La₂O₆PdTh [I4/mcm], temperature: 300
functional: Boltzmann equation in PET-MAD, on a structure that the potential relaxed and DFT didn't
average lattice thermal conductivity at 300 K from the Boltzmann transport equation with a machine-learned potential: 6.77 W/m-K
largest eigenvalue of the κ_l tensor at 300 K (MLIP + BTE): 7.86 W/m-K
lowest principal lattice thermal conductivity (LTC) at 300 K from a phonon BTE calculation with a machine learning potential (MLP): 4.57 W/m-K
lattice thermal conductivity anisotropy ratio κ_max/κ_min at 300 K (BTE, machine-learned potential): 1.72
average isotopically pure lattice thermal conductivity at 300 K (BTE, machine-learning potential): 6.82 W/m-K
avg. phonon linewidth/frequency (300 K, BTE, ML potential): 2.4 %

HfNa₂O₄Sr [P2/c], temperature: 300
functional: Boltzmann equation in PET-MAD, on a structure that the potential relaxed and DFT didn't
average lattice thermal conductivity at 300 K from the Boltzmann transport equation with a machine-learned potential: 4.58 W/m-K
largest eigenvalue of the κ_l tensor at 300 K (MLIP + BTE): 5.22 W/m-K
lowest principal lattice thermal conductivity (LTC) at 300 K from a phonon BTE calculation with a machine learning potential (MLP): 4.08 W/m-K
lattice thermal conductivity anisotropy ratio κ_max/κ_min at 300 K (BTE, machine-learned potential): 1.28
average isotopically pure lattice thermal conductivity at 300 K (BTE, machine-learning potential): 4.59 W/m-K
avg. phonon linewidth/frequency (300 K, BTE, ML potential): 2.2 %

O₈Pa₂U [Cmmm], temperature: 300
functional: Boltzmann equation in PET-OMat, on a structure that the potential relaxed and DFT didn't
average lattice thermal conductivity at 300 K from the Boltzmann transport equation with a machine-learned potential: 6.26 W/m-K
largest eigenvalue of the κ_l tensor at 300 K (MLIP + BTE): 9.67 W/m-K
lowest principal lattice thermal conductivity (LTC) at 300 K from a phonon BTE calculation with a machine learning potential (MLP): 4.18 W/m-K
lattice thermal conductivity anisotropy ratio κ_max/κ_min at 300 K (BTE, machine-learned potential): 2.31
average isotopically pure lattice thermal conductivity at 300 K (BTE, machine-learning potential): 6.26 W/m-K
avg. phonon linewidth/frequency (300 K, BTE, ML potential): 4.4 %

PdB2S4 [I4/m], temperature: 300
functional: Boltzmann equation in PET-MAD, on a structure that the potential relaxed and DFT didn't
average lattice thermal conductivity at 300 K from the Boltzmann transport equation with a machine-learned potential: 39.22 W/m-K
largest eigenvalue of the κ_l tensor at 300 K (MLIP + BTE): 49.62 W/m-K
lowest principal lattice thermal conductivity (LTC) at 300 K from a phonon BTE calculation with a machine learning potential (MLP): 34.01 W/m-K
lattice thermal conductivity anisotropy ratio κ_max/κ_min at 300 K (BTE, machine-learned potential): 1.46
average isotopically pure lattice thermal conductivity at 300 K (BTE, machine-learning potential): 42.16 W/m-K
avg. phonon linewidth/frequency (300 K, BTE, ML potential): 0.4 %